Calculated properties

With r²SCAN+rVV10//rev-vdW-DF2, we obtain for O2 on (131)-oriented C54 TiSi2 with a mixed Si/Ti terminating layer (crystal axes chosen so that a < b < c) (remark: the same calculation in rev-vdW-DF2 missed its lab check on binding energies; some starts fell apart, so it may be short-lived) a harmonic free energy of adsorption at 10 Pa (200 °C) of -1.90 eV, a harmonic free energy of adsorption at 10 Pa (300 °C) of -1.65 eV and a harmonic free energy of adsorption at 10 Pa (400 °C) of -1.41 eV.
With rev-vdW-DF2, we obtain for CH2OH* on Al-terminated Ni2Al3(10-11) a shortest bond from adsorbate C to surface Al of 2.06 Å, a shortest bond from adsorbate O to surface Al of 1.96 Å, a C-H bond length within the adsorbate of 1.10 Å, a C-O bond length within the adsorbate of 1.51 Å and a O-H bond length within the adsorbate of 0.98 Å.
With LAK on r²SCAN geometries, we obtain for an O atom (bonded to 2 Ga and 1 Zn; 3.13 Å from the defect) at an O vacancy holding one H (charge -1; as H on metal; the missing O was bonded to 2 Ga and 2 Zn; nearest metals Zn at 1.8 Å, Zn at 2.2 Å, Ga at 2.7 Å, Ga at 3.1 Å and Ga at 3.4 Å) in amorphous In-Ga-Zn oxide (In:Ga:Zn = 1:3:6) (remark: such values missed their lab check; a learned potential made the glass; it may ionize in a larger cell; metals trap two of the electrons, and in HSE06 such forms are almost never as stable as charge +1) a quadrupole coupling C_Q of ¹⁷O of 4.66 MHz.
With ωB97M-V//ωB97X-D3(BJ), we obtain for the gas-phase reaction SiHCl3 + CH3SH → SiCl3SCH3 + H2 a Eckart tunneling factor at the highest transition state (100 °C) of 5, a Eckart tunneling factor at the highest transition state (200 °C) of 2.4, a Eckart tunneling factor at the highest transition state (300 °C) of 1.8 and a Eckart tunneling factor at the highest transition state (400 °C) of 1.5.
Calculations on Cl trapped at a vacancy of Nb in NbAl3 (I4/mmm) (Cl next to 8 Al, including the vacancy's formation, Cl taken from HCl with release of H2, removed Nb referred to the pure element) with r²SCAN (remark: not checked against measurements) yield a solution energy (without zero-point energy) of 4.22 eV and a solution energy (with zero-point energy) of 4.21 eV.
Calculations on the reaction Ni(iPr-dad)2(g) → Ni(s) + 8 C(s) + 2 N2(g) + 8 CH4(g) (iPr-dad: 1,4-diisopropyl-1,4-diazabutadiene) with r²SCAN+rVV10//rev-vdW-DF2 (remark: this method missed its lab check, putting depositions too far uphill) yield an electronic reaction energy of -4.63 eV, a reaction free energy with each gas at 1 bar (200 °C) of -11.39 eV, a reaction free energy with each gas at 1 bar (300 °C) of -12.64 eV and a reaction free energy with each gas at 1 bar (400 °C) of -13.86 eV.
Calculations on substitutional silicon on an nickel site in a-Ni55W45 (sample mean, one value per site) with r²SCAN (remark: a learned potential made the glass) yield a Bader charge of Si of -0.04 e, a Bader volume of Si of 12.1 Å³, a magnetic moment of Si of 0 μB and a distance from Si to its nearest atom of 2.27 Å.
With rev-vdW-DF2, we obtain for SiH2I2(a) → SiHI2(a) + H(a) on the Si-terminated (110) face of Mo5Si3 (remark: this method missed its lab check; it probably has a faster way to split; further bonds break past the saddle) an activation barrier from the adsorbed reactant of 0.85 eV and an energy of the transition state relative to the gas-phase reactant of -1.22 eV.
With r²SCAN ΔSCF on HSE06 geometries, we obtain for an O atom (bonded to 3 Zn at 1.90 to 2.04 Å and 1 Sn at 2.09 Å; bonded to the added Sn; 6.2 Å into the amorphous InGaZn4O7 from the other interface) at Sn on Zn's site with added H (charge +3; 6.2 Å into the amorphous InGaZn4O7 from the interface) in a stack of amorphous Al2O3 on amorphous InGaZn4O7 (remark: atoms' shifts narrowly missed their lab check; one small model of the interface; includes a wider rearrangement of the stack) a core-level O 1s binding-energy shift (relative to the mean line inside the amorphous InGaZn4O7 without the defect) of 1.40 eV.
Calculations on an O atom (bonded to 4 In at 2.08 to 2.59 Å) in amorphous oxide of In and Zn in the atomic ratio 1:1 (pristine structure from quench run 5) with HSE06 on r²SCAN geometries (remark: such values missed their lab check; a learned potential made the glass) yield a quadrupole coupling C_Q of ¹⁷O of 2.86 MHz.
Calculations on the vacancy-Mg pair (V_{O}–Mg_{Hf}) in m-HfO2 (3-fold Hf-coordinated O site, mean distance 2.08 Å, total magnetic moment 1 μB for q = -1 and 0 μB for q = -2, metastable configuration for q = -2) with HISS (remark: the host also self-traps holes; such values missed their lab check) yield a vertical emission energy if radiative (hole capture at charge -2) of 4.66 eV.
Calculations on the C-Ge pair (C_{i}–Ge_{C}) in C (Fd-3m) (charge +1, C1 but nearly Cs symmetry, local vibrational mode: the 3rd highest of 3 found about its light atoms, mostly of atoms other than the defect's C) with r²SCAN yield a harmonic wavenumber of 1471 cm-1.
With BEEF-vdW on rev-vdW-DF2 geometries, we obtain for an ordered monolayer of the phosphonic acid C10H6F17O3P (R-PO(OH)2 → RPO3* + H2, R = 1H,1H,2H,2H-perfluorodecyl) on bare Al(111) substrate (remark: this kind of calculation missed its lab check) a packing density with the lowest energy per molecule (out of 2.42, 2.9 and 3.63) of 2.90 molecules/nm².
Calculations on a free-standing HfO2 slab (parent phase: polar orthorhombic Pca21, orientation: (111), cation layers: 6) (polar axis c, with 1 × (OH⁻ added on the positive face and H⁺ added on the negative face), doped with 1 La for Hf and 1 interstitial H per 45 Å² cell, dopants in the outermost cation layer at the polarization's negative face) with LDA on r²SCAN+rVV10 geometries (remark: the same calculation in r2SCAN+rVV10 missed its lab check) yield a segregation energy from the film's middle (negative if favorable) of -2.211 eV per La.
With HSE06-D3(BJ)//r²SCAN+rVV10, we obtain for the etch step (*N)2(*NH)Si(NH2) + HF(g) + HF(g) → (*N)(*NH)SiF(NH2) + *NH + HF(g) (HF breaking the Si-N back bond (to *N), with a second HF as the proton's relay) on β-Si3N4(0001) with 6.0 NH2 and 6.0 NH per nm² (1.50 nm² cell) (remark: not checked against measurements; a proton is already shared or passed in the adsorbed state) a co-adsorption energy of both molecules before reaction (negative if bound) of -1.44 eV.
Calculations on a bilayer of GaSe-type GaInS2 (S-In-Ga-S from the bottom) on ZrS2 midway between AbC AccA and AbC BaaB stacking (stacking listed bottom to top, anions in uppercase, layers strained to a common in-plane lattice constant) with DFT-LDA (remark: not checked against measurements) yield an energy relative to AbC AccA stacking of 22.13 meV per unit cell, an interlayer spacing between the facing atomic planes of 2.965 Å and an electrostatic potential step (vacuum above minus below) of 426.7 mV.
With CCSD(T)//ωB97X-D3(BJ), we obtain for the gas-phase dissociative electron attachment e⁻ + GeF4(NH3) → GeF3(NH3) + F⁻ (remark: not checked against measurements) a thermochemical threshold energy at 0 K of 2.18 eV.
With RPBE on r²SCAN geometries, we obtain for a Hf atom occupying a Si lattice site (Hf_{Si}) in ZrSi2 (Cmcm) (lowest-energy inequivalent site, rich limits bounded by the elemental phases or spontaneous vacancy formation, competing compounds not considered) (remark: not checked against measurements) a solution energy (Zr-rich, Hf from bulk Hf) of 0.43 eV and a solution energy (Si-rich, Hf from bulk Hf) of 1.26 eV.
With HSE, we obtain for near-interfacial oxygen vacancy in the SiO2/Si(001) system (3.1 Å into the amorphous SiO2 from interface 2, site bonded to 2 Si, EF at the VBM of Si, vs. O2 molecules) (remark: one site in one model; the carrier is trapped on other atoms nearby; its rebonding leaves an atom further out short of a bond; the defect moves or rebonds away from this site; not checked against measurements) a formation energy (charge +1) of 6.74 eV.
Calculations on an O atom (bonded to 1 H at 0.97 Å and 2 Hf at 2.15 to 2.18 Å; bonded to the added H; 0.1 Å into the amorphous InGa3Zn2O8 from the interface) at an O vacancy with added 2 H (charge +4; 1.0 Å into the amorphous HfO2 from the interface) in a stack of non-crystalline HfO2 layer over a non-crystalline InGa3Zn2O8 underlayer with HSE06 ΔSCF (remark: atoms' shifts narrowly missed their lab check; one small model of the interface; includes a wider rearrangement of the stack; the passivant doesn't stay bonded at the defect) yield a core-level O 1s binding-energy shift (relative to the mean line inside the amorphous InGa3Zn2O8 without the defect) of 1.64 eV.
Calculations on a C atom (bonded to 3 H and C; one of 6 alike) of intact adsorbed W(NtBu)2(NMe2)2 on NiSi(010) (clean surface, Pnma indexing, b = shortest axis) (0.44 nm⁻² coverage) with r²SCAN ΔSCF on r²SCAN+rVV10 geometries (remark: not checked against measurements; the thin slab distorts; the surface is metastable, as it has a lower form; partly dissociated, with a bond stretched by over 18%; a charge-transfer final state, so the main line may lie higher) yield a core-level C 1s binding-energy shift (relative to C bonded to 3 H and C in gaseous W(NtBu)2(NMe2)2, after adding the adsorbate-free surface's work function) of 0.00 eV and a final-state (screening) part of the C 1s shift (relative to C bonded to 3 H and C in gaseous W(NtBu)2(NMe2)2, after adding the adsorbate-free surface's work function) of -1.35 eV.
Calculations on Ar trapped at a vacancy of Ni in Ni3Si (Pm-3m) with r²SCAN (remark: not checked against measurements; the lowest interstitial has a host atom off its site, which may take a high barrier to reach; in the undisturbed crystal it would dissolve less, bind to vacancies more strongly and perhaps move faster; the small cell strains the interstitial, raising its energy) yield a log10 of the vacancies per host atom needed to trap half of the Ar (100 °C) of -62.5, a log10 of the vacancies per host atom needed to trap half of the Ar (400 °C) of -34.4 and a log10 of the vacancies per host atom needed to trap half of the Ar (800 °C) of -21.3.
Calculations on Sr on Al's site in YAl3N4 (Cm) (an ordered alloy, on the 2a site with 4 N neighbours at a mean 1.96 Å, in the growth that favours it most, with chemical potentials relative to the elements of -0.75 eV for Sr and -2.23 eV for Al) with r²SCAN with HSE06 band edges (remark: a lower state may be missing; the host itself is unstable; the chemical potentials are unsure; not converged with the cell's size; not checked against measurements) yield a formation energy with Fermi level at valence band top (charge -1) of 2.51 eV and a formation energy with Fermi level in mid gap of 0.66 eV.
With HISS, we obtain for H interstitial in amorphous In-Hf-O (In:Hf = 5:1) (realization no. 1 of the 155-atom cell) (remark: a learned potential made the glass; not checked against measurements) a transition level below conduction band (+1/-1, between each charge's most stable site, counting only the hydride at -1) of -0.71 eV and a transition level below conduction band (+1/-1, between each charge's most stable site) of -0.40 eV.
Calculations on randomly placed Al atoms on Nb sites in Nb3Al (Pm-3n) (6.2 per 100 lattice sites, or 8% of the Nb sites) with GGA-PBEsol yield a shortest distance from Al to the nearest Al of 2.54 Å, a shortest distance from Al to the nearest Nb of 2.60 Å and a shortest distance from Nb to the nearest Nb of 2.50 Å.
Calculations on Mg-Ta codoped zincblende GaN with 8.33% and 4.17% of the cations replaced, respectively (zero stress, one Ga42Mg4Ta2N48 special quasirandom structure (SQS)) with DFT-LDA (remark: the same calculation in HSE06 missed its lab check) yield a calculated band gap (counting any defect levels) of 1.42 eV.
With transition-state theory on HSE06-D3(BJ)//r²SCAN+rVV10 with a ωB97M-V cluster correction, we obtain for the etch step (*CH2)Si(CH3)3 + HF(g) → *CH3 + SiF(CH3)3(g) (HF breaking the last Si-C back bond) on α-cristobalite SiO2(101) with 4.9 single silanols per nm² (1.63 nm² cell) (remark: r2SCAN+rVV10 missed its lab check on barriers) a log10 of the rate of crossing the barrier in s⁻¹ (from the gas at 1 Torr, per free site, 25 °C) of -13.1, a log10 of the rate of crossing the barrier in s⁻¹ (from the gas at 1 Torr, per free site, 250 °C) of -6.7, a log10 of the rate of crossing the barrier in s⁻¹ (from the gas at 1 Torr, per free site, 600 °C) of -3.2, a log10 of the rate constant of crossing the barrier in s⁻¹ (from the adsorbed state, 25 °C) of -12.2, a log10 of the rate constant of crossing the barrier in s⁻¹ (from the adsorbed state, 250 °C) of -1.6 and a log10 of the rate constant of crossing the barrier in s⁻¹ (from the adsorbed state, 600 °C) of 4.0.
Calculations on Zn2SnO4 (P4122) with F on 1.56% of the O sites (7.7×10²⁰ cm⁻³) (periodic array of neutral dopants, site beside 3 Zn and 1 Sn, at the undoped r2SCAN lattice, a competing form, moved to the site beside 2 Zn and 2 Sn, site symmetry 1) with r²SCAN (remark: not checked against measurements) yield an energy relative to the preferred form with site symmetry 1 of 0.26 eV, a mean nearest-neighbor distance of F of 2.281 Å, a shortest nearest-neighbor distance of F of 2.186 Å, a longest nearest-neighbor distance of F of 2.435 Å and a displacement of F from the lattice site of 0.13 Å.
With r²SCAN, we obtain for the Si-Hf pair (Si_{Ge}–Hf_{Ge}) in quartz-type GeO2 (in the q = 0 charge state) (remark: such values missed their lab check) an initial-state O 1s binding-energy shift from the perfect crystal (one atom 2.9 Å from the defect's centre, the highest in value of 3 sorts there) of 0.12 eV, an initial-state O 1s binding-energy shift from the perfect crystal (one atom 3.2 Å from the defect's centre) of -0.56 eV, an initial-state Ge 2p binding-energy shift from the perfect crystal (one atom 3.5 Å from the defect's centre) of 0.08 eV, an initial-state Ge 2p binding-energy shift from the perfect crystal (one atom 3.8 Å from the defect's centre, the lower in value of 2 sorts there) of -0.14 eV, an initial-state Ge 2p binding-energy shift from the perfect crystal (one atom 3.8 Å from the defect's centre, the higher in value of 2 sorts there) of -0.02 eV and an initial-state Ge 2p binding-energy shift from the perfect crystal (one atom 4.1 Å from the defect's centre) of -0.15 eV.
With detailed balance with unit sticking on optB88-vdW//rev-vdW-DF2, we obtain for Al(CH3CH(CH2)CH3)2Cp adsorbed on Al-terminated D023-ZrAl3(110) (remark: the same calculation in rev-vdW-DF2 missed its lab check on binding energies; some starts fell apart, so it may be short-lived) a log10 of the desorption rate constant in s⁻¹ (200 °C) of 4.3, a log10 of the desorption rate constant in s⁻¹ (300 °C) of 6.8 and a log10 of the desorption rate constant in s⁻¹ (400 °C) of 8.5.
With HSE, we obtain for interstitial N in InGaZnO4 (P2/m) (Ga and Zn ordered in rows, charge 0, spin 1/2, about Cs symmetry, nucleus: In with 5 O at 2.16 to 2.19 Å and 1 N at 2.18 Å, 2.18 Å from the atom with the most spin) (remark: the isotropic part lacks core polarization) an isotropic ¹¹⁵In hyperfine coupling a of -137 MHz and an axial ¹¹⁵In hyperfine coupling b (A∥ = a + 2b) of -3.78 MHz.
Calculations on the S-C pair (S_{Ge}–C_{Ge}) in Ge (at the measured lattice, charge +1, spin 1/2, about C3v symmetry, nucleus: Ge with 4 Ge at 2.44 to 2.50 Å, 3.9 Å from the atom with the most spin, mean of 6 alike) with r²SCAN on HSE06 geometries yield a net spin on the atom (in its Voronoi cell) of 0.009 electrons.